First-principles data

Q: What does r²SCAN give for a neutral O vacancy (site 4 of 4) in EuPO4 (P21/c) (24-atom cell)?
A: The average DOS within approximately ±0.4 eV of the Fermi level is 0.297 states/eV per atom, the spin polarization near EF is 100 %, the cell spin magnetic moment is 26 μ_B and the largest single-site spin moment (m_max) is 6.245 μ_B.

Task: estimate the r2SCAN+rVV10 result for a neutral missing Pt atom in Nb2PtNi (P4/mmm, tetragonal) (supercell size: 32 atoms).
Answer: average DOS within approximately ±0.4 eV of the Fermi level 0.765 states/eV per atom

Task: estimate the PBEsol result for ScZr2Au6 (C2/m, monoclinic).
Answer: average DOS within approximately ±0.4 eV of the Fermi level 0.444 states/eV per atom

Task: estimate the r2SCAN+D3(BJ)-ATM result for a neutral missing P atom in SrAuP (I-4m2, tetragonal) (supercell size: 30 atoms).
Answer: average DOS within approximately ±0.4 eV of the Fermi level 0.214 states/eV per atom

Q: What does r2SCAN+SOC give for MgLaY (I4mm)?
A: The average DOS within approximately ±0.4 eV of the Fermi level is 1.162 states/eV per atom.

Q: What does TM give for a Sc-on-Ta substitution (site 1 of 3) in Ta6MoC7 (C2/m, monoclinic) (substituted fraction x = 1/18)?
A: The average DOS within approximately ±0.4 eV of the Fermi level is 0.332 states/eV per atom.

Q: What does HSE06 give for Fe substituting for Ti (12-fold site) in Ti3B4 (Immm) (6.67% Fe)?
A: The average DOS within approximately ±0.4 eV of the Fermi level is 0.258 states/eV per atom, the spin polarization near EF is 4.59 %, the cell spin magnetic moment is 3.212 μ_B and the largest single-site spin moment (m_max) is 3.342 μ_B.

Task: estimate the LDA result for Y2O (Fddd).
Answer: average DOS within approximately ±0.4 eV of the Fermi level 0.708 states/eV per atom

Q: What does r²SCAN give for La substituting for Ca in Ca2Rh4InGa3 (C222) (1 in 6)?
A: The average DOS within approximately ±0.4 eV of the Fermi level is 0.404 states/eV per atom.

Q: What does r²SCAN give for V4CoRu3 (Im-3m, cubic)?
A: The average DOS within approximately ±0.4 eV of the Fermi level is 0.923 states/eV per atom, the spin polarization near EF is 56.72 % and the largest single-site spin moment (m_max) is 1.598 μ_B.

Task: estimate the GAM result for a Sn-on-Mg substitution in Mg2WPd9 (P4/mmm, tetragonal) (substituted fraction x = 1/8).
Answer: average DOS within approximately ±0.4 eV of the Fermi level 0.583 states/eV per atom

Task: estimate the rVV10 result for a neutral Zr vacancy (site 2 of 3) in Zr3S4Te2 (P3m1) (36-atom cell) (remark: doubtful: the cell, or its vacuum, may be too small for this result).
Answer: average DOS within approximately ±0.4 eV of the Fermi level 0.264 states/eV per atom